First-principles data

crystal, symmetry, case, functional, harmonic wavenumber for a supercell of 64 lattice sites with single-k-point sampling [cm-1]
diamond cubic Si, "Fd-3m, no. 227", "tellurium at a substitutional site complexed with an interstitial oxygen atom, charge +1, Cs symmetry, local vibrational mode: the 2nd highest of 2, mostly of atoms other than the defect's O", PBEsol at r2SCAN's lattice, 624